- hafnium cobalt germanide HfCoGe (Pnma, #62), (210)-oriented surface: DFT-r2SCAN E_vac − EF 4.4 eV
- HfAl2SiSe4 (P-3m1, #164): DFT-HSE06 volume per atom 27 Å^3/atom
- YbPdInGa (Pnma): DFT-r2SCAN mass density 9.49 g/cm^3, signed distance to the hull of all other phases (positive above) 7 meV/atom, atomisation energy per atom 3.58 eV atom⁻¹, electronic DOS g(EF) 0.79 per eV per atom
- CsRbPtGe2 (P-1), (001) surface: r2SCAN+rVV10 E_vac − EF 1.5 eV
- thallium barium fluoride TlBa2F7 (R-3, #148): DFT-r2SCAN computed energy gap 3.5 eV
- lanthanum hafnium tantalum oxide LaHfTaO6 (Pna21, #33): DFT-HSE06 computed lowest direct bandgap 5.76 eV
- Sc9Ba17Li9KGe12Si6 (Pmm2, #25): r2SCAN+rVV10 mass density 4.27 g/cm^3, signed distance to the hull of all other phases (positive above) 32 meV/atom, atomisation energy per atom 3.76 eV atom⁻¹, electronic DOS g(EF) 0.31 per eV per atom
- Zr4Ti2SnTcSe16 (C2/m): r2SCAN+rVV10 volume per atom 24 Å^3/atom
- barium lead bismuth oxide Ba9PbBi16O34 (P1, #1): DFT-r2SCAN volume per atom 19 Å^3/atom
- Ca4Cu3Ga (Pm): DFT-r2SCAN computed energy gap 0.0 eV
- HgAg2GeSe3S (Cm, #8): r2SCAN+rVV10 E_f -0.2 eV atom⁻¹
- zinc tin sulfide Zn2SnS4 (I-4, #82), Cu_Zn center: r2SCAN, against HSE06's band edges acceptor level above the VBM 1.31 eV, energy separation between the deepest defect level and the nearest band edge 1.27 eV, peak emission energy Eem of the defect 1.04 eV, classical barrier for nonradiative carrier capture 1.20 eV
- scandium hafnium nitride ScHf4N5 (I4/m, #87), (001)-oriented surface: the study of adsorption in HSE06 (starting from r2SCAN's structures) H adsorption energy (HSE06) -0.60 eV, N adsorption energy (HSE06) 0.54 eV, hydrogen adsorption energy minus nitrogen adsorption energy with the HSE06 hybrid functional -1.15 eV
- GaTi4C3Sb (R3m, #160): DFT-r2SCAN mass density 5.81 g/cm^3, signed distance to the hull of all other phases (positive above) 49 meV/atom, atomisation energy per atom 6.01 eV atom⁻¹, electronic DOS g(EF) 0.28 per eV per atom
- SrSeO3 (Pnma): DFT-HSE06 computed energy gap 5.6 eV
- ordered GeTe0.5Se0.5 (R3m, #160): DFT-r2SCAN E_f -0.1 eV atom⁻¹
- Co-Pt compound Co2Pt7 (P-31m, #162): DFT-r2SCAN modulus of rigidity (G) 94 GPa, elastic modulus (E) 251 GPa
- Ba25PbF54 (Imm2): DFT-r2SCAN E_f -4.0 eV atom⁻¹
- Bi11CmO12(SO3)6 (P1, #1): DFT-r2SCAN E_f -1.4 eV atom⁻¹
- NaLi2Sr8Cu2Si4Cl5 (R-3m): r2SCAN+rVV10 E_f -1.3 eV atom⁻¹
- Hf2GeTe2 (0001) (R-3m, #166): DFT-r2SCAN E_vac − EF 5.1 eV
- ordered BSe0.5S0.5 (P2/m, #10): DFT-HSE06 computed lowest direct bandgap 4.02 eV, computed Eg (with SOC) 3.84 eV, mass density 3.08 g/cm^3, signed distance to the hull of all other phases (positive above) 27 meV/atom
- Na2TeO4 (Pbam, #55): DFT-HSE06 net magnetic moment μ 0.0 μ_B/atom
- Y2CrO6 (P42/nnm): DFT-r2SCAN mass density 4.44 g/cm^3, signed distance to the hull of all other phases (positive above) 38 meV/atom, atomisation energy per atom 6.20 eV atom⁻¹